DFT results

formula; space group; case; method; result
LaO2; I4/mmm, No. 139; same cell size and shape as LaN2; DFT (PBEsol); "resistivity–mean free path product in the basal plane 618.3 10⁻¹⁶ Ω m²; ρλ along the c-axis 4.447 10⁻¹⁶ Ω m²"
ZrAl; P4/mmm, No. 123; -; WC; "resistivity–mean free path product in the basal plane 8.389 10⁻¹⁶ Ω m²; ρλ along the c-axis 13.27 10⁻¹⁶ Ω m²"
Zr2Ru3In; P4/mmm, No. 123; -; DFT (PBEsol); "resistivity–mean free path product in the basal plane 15.50 10⁻¹⁶ Ω m²; ρλ along the c-axis 11.81 10⁻¹⁶ Ω m²; Poisson's ratio νH in the Hill approximation 0.302; polycrystalline longitudinal elastic wave velocity vl 5.584 km s⁻¹; vt (polycrystal) 2.971 km s⁻¹; elastic Debye temperature θD 387.0 K"
SrZn3Al; I4mm, No. 107; -; DFT (PBEsol); "resistivity–mean free path product in the basal plane 10.55 10⁻¹⁶ Ω m²; ρλ along the c-axis 11.95 10⁻¹⁶ Ω m²; Poisson's ratio νH in the Hill approximation 0.296; polycrystalline longitudinal elastic wave velocity vl 4.259 km s⁻¹; vt (polycrystal) 2.292 km s⁻¹; elastic Debye temperature θD 280.8 K"
SrCaAuGa; R3m; on the lattice of SrCaRhGa; DFT (PBEsol); "resistivity–mean free path product in the basal plane 14.74 10⁻¹⁶ Ω m²; ρλ along the c-axis 17.77 10⁻¹⁶ Ω m²"
YAu3P; P4mm, No. 99; -; DFT (PBEsol); "resistivity–mean free path product in the basal plane 18.33 10⁻¹⁶ Ω m²; ρλ along the c-axis 17.63 10⁻¹⁶ Ω m²; Poisson's ratio νH in the Hill approximation 0.409; polycrystalline longitudinal elastic wave velocity vl 3.608 km s⁻¹; vt (polycrystal) 1.414 km s⁻¹; elastic Debye temperature θD 179.0 K"
Zr2Ta3Ir; R-3m, No. 166; -; DFT (PBEsol); "resistivity–mean free path product in the basal plane 21.98 10⁻¹⁶ Ω m²; ρλ along the c-axis 14.53 10⁻¹⁶ Ω m²; Poisson's ratio νH in the Hill approximation 0.316; polycrystalline longitudinal elastic wave velocity vl 4.721 km s⁻¹; vt (polycrystal) 2.449 km s⁻¹; elastic Debye temperature θD 306.3 K"
Zr2Al; I4/mmm; -; DFT (PBEsol); "resistivity–mean free path product in the basal plane 8.835 10⁻¹⁶ Ω m²; ρλ along the c-axis 18.40 10⁻¹⁶ Ω m²"
Mo2CuAl; I4/mmm, No. 139; same cell size and shape as V2CuAl; DFT (r2SCAN); "resistivity–mean free path product in the basal plane 7.041 10⁻¹⁶ Ω m²; ρλ along the c-axis 13.47 10⁻¹⁶ Ω m²"
La2RhPd; P4/mmm, No. 123; -; DFT (PBEsol); "resistivity–mean free path product in the basal plane 12.01 10⁻¹⁶ Ω m²; ρλ along the c-axis 15.11 10⁻¹⁶ Ω m²; Poisson's ratio νH in the Hill approximation 0.412; polycrystalline longitudinal elastic wave velocity vl 3.477 km s⁻¹; vt (polycrystal) 1.347 km s⁻¹; elastic Debye temperature θD 160.4 K"
CaLa; P-6m2; -; DFT (r2SCAN); "resistivity–mean free path product in the basal plane 25.68 10⁻¹⁶ Ω m²; ρλ along the c-axis 11.42 10⁻¹⁶ Ω m²"
AgAuIn2; P-3m1, No. 164; same cell size and shape as PdAuIn2; DFT (r2SCAN); resistivity–mean free path product in the basal plane 8.508 10⁻¹⁶ Ω m²
TiCoAl2; P4/mmm; -; DFT (r2SCAN); "resistivity–mean free path product in the basal plane 10.06 10⁻¹⁶ Ω m²; ρλ along the c-axis 10.61 10⁻¹⁶ Ω m²"
SrScAg2; P4/mmm; -; DFT (PBEsol); "resistivity–mean free path product in the basal plane 10.07 10⁻¹⁶ Ω m²; ρλ along the c-axis 14.53 10⁻¹⁶ Ω m²; Poisson's ratio νH in the Hill approximation 0.305; polycrystalline longitudinal elastic wave velocity vl 3.713 km s⁻¹; vt (polycrystal) 1.967 km s⁻¹; elastic Debye temperature θD 229.0 K"
BaY3; P4/mmm, No. 123; -; DFT (r2SCAN); "resistivity–mean free path product in the basal plane 12.49 10⁻¹⁶ Ω m²; ρλ along the c-axis 28.93 10⁻¹⁶ Ω m²"
NbRuMo4; P3m1, No. 156; -; DFT (PBEsol); "resistivity–mean free path product in the basal plane 10.54 10⁻¹⁶ Ω m²; ρλ along the c-axis 9.393 10⁻¹⁶ Ω m²; Poisson's ratio νH in the Hill approximation 0.319; polycrystalline longitudinal elastic wave velocity vl 6.312 km s⁻¹; vt (polycrystal) 3.256 km s⁻¹; elastic Debye temperature θD 436.7 K"